First-principles data

| Compound | System | Method | Remark | Result |
|---|---|---|---|---|
| Si3H8* dissociation to SiH3SiH2* and SiH3* on the Si-terminated Mo3Si(110) surface at a precoverage of 14.8 F nm⁻² | surface cell area 1.35 nm² | harmonic transition-state theory on optB88-vdW//rev-vdW-DF2 | the same calculation in rev-vdW-DF2 missed its lab check on clean surfaces' barriers; the layer has a lower arrangement that the search missed; the surface itself rearranges; counts from the reactant's rearranged layer; the top may be too high, as its layer is in a higher form than the reactant's; may include a further rebuilding of the surface; the barrier may be too low, as DFT didn't follow the whole path; an earlier saddle may be higher | log10 of the reaction probability per collision from the gas (300 °C, if the layer doesn't block it) -29.9 |
| amorphous indium gallium oxide with an atomic In:Ga ratio of 1:2 | O atom (bonded to 1 In and 2 Ga at 1.84 to 2.12 Å), quenched structure 5, no defects | r²SCAN | such values missed their lab check; a learned potential made the glass | quadrupole coupling C_Q of ¹⁷O 5.00 MHz; field-gradient asymmetry η 0.47 |